DFT results

WFe2Ni (space group I-4m2) was studied in DFT (r2SCAN), where its number of electrons in occupied 5d states per W atom equals 5.1, its E_F-referenced center of mass of the occupied W 5d partial DOS equals -3.28 eV, its number of electrons in occupied 3d states per Fe atom equals 6.8, its E_F-referenced center of mass of the occupied Fe 3d partial DOS equals -2.50 eV, its number of electrons in occupied 3d states per Ni atom equals 8.8 and its E_F-referenced center of mass of the occupied Ni 3d partial DOS equals -2.41 eV.